[DFT (PBE)] (10-10)-oriented ScInGa2O6 surface (P-3m1), t_film = 5.7 Å: theoretical E_gap = 2.16 eV